Computed values

Calculations on TaVW (Imma) with r2SCAN meta-GGA yield a bulk modulus of 244 GPa.

Calculations on GaGeV8S16 (P-4m2) with r2SCAN meta-GGA yield a bulk modulus of 72 GPa.

Calculations on Ca2LaN2 (R-3m) with r2SCAN+rVV10 yield a bulk modulus of 50 GPa.

With r2SCAN+rVV10, we obtain for Ta2Sb2S7 (Imm2) a bulk modulus of 25 GPa.

With r2SCAN+rVV10, we obtain for BaBiCuTe3 (P21/m) a bulk modulus of 36 GPa.

Calculations on C12H14N2O3S (P-1) with r2SCAN+rVV10 yield a bulk modulus of 13 GPa.

Experimentally, ZnS (phase not stated) has a bulk modulus of 76.3 GPa. Calculations on 15R-ZnS with r2SCAN meta-GGA yield a bulk modulus of 78 GPa.

With r2SCAN meta-GGA, we obtain for AgSO4·H2O (P-1) a bulk modulus of 34 GPa.